1. La2Ce2O7 (Fd-3m): HSE06, with a core hole and no reference mean O 1s BE (HSE06 with a core hole) 525.81 eV
2. TiThO4 (I41/a), element: O: HSE06, with a core hole and no reference mean O 1s BE (HSE06 with a core hole) 526.24 eV
3. La2BaO4 (Pnma): HSE06, with a core hole and no reference mean O 1s BE (HSE06 with a core hole) 525.79 eV
4. Ruddlesden–Popper Ti2Sr3O7 (I4/mmm): HSE06, with a core hole and no reference mean O 1s BE (HSE06 with a core hole) 526.31 eV